{"formula": "EuSi₂", "sg": "P6/mmm", "xc": "r²SCAN", "largest atomic moment [μB]": 6.73, "magnetisation [T]": 0.00, "size of the spin polarisation at Fermi level [%]": 0.0, "lead of parallel spins over the best other order [meV per magnetic atom]": -20}